Simulation summary

When IPbSbSe2 in C2/m (at 6 GPa) is calculated with HSE, the longest distance from I to its first shell of neighbours is 3.100 Å and the change in volume is -14.31 %.
We ran r²SCAN+D3(BJ) on C$_6$H$_3$I$_2$NSe$_3$ in P$\bar{1}$, No. 2 and found that its longest distance from I to its first shell of neighbours is 2.106 Å.
When LiFeBr$_2$I$_2$ in C2, No. 5 (+1.5% biaxial strain in the (001) plane) is calculated with HSE, the longest distance from I to its first shell of neighbours is 2.822 Å and the strain normal to the (001) plane is -0.946 %.
When C4H6I2N2Zn in Cmcm (at 4 GPa) is calculated with r²SCAN+D3(BJ), the longest distance from I to its first shell of neighbours is 2.494 Å and the change in volume is -19.96 %.
We ran r²SCAN+D3(BJ) on BiSeI in P2$_1$/m, No. 11 (+0.5% biaxial strain in the (100) plane) and found that its longest distance from I to its first shell of neighbours is 3.334 Å and its strain normal to the (100) plane is -0.672 %.
We ran r²SCAN on Bi$_2$InS$_4$I in C2/m, No. 12 (-3% biaxial strain in the (001) plane) and found that its longest distance from I to its first shell of neighbours is 4.090 Å and its strain normal to the (001) plane is 2.860 %.
When HMnOI in Pmc2$_1$, No. 26 (-1% biaxial strain in the (010) plane) is calculated with r²SCAN, the longest distance from I to its first shell of neighbours is 2.998 Å and the strain normal to the (010) plane is 0.633 %.
We ran HSE06+D3 on HI$_3$ in P2$_1$/m, No. 11 (at 1.5 GPa) and found that its longest distance from I to its first shell of neighbours is 3.036 Å and its change in volume is -20.09 %.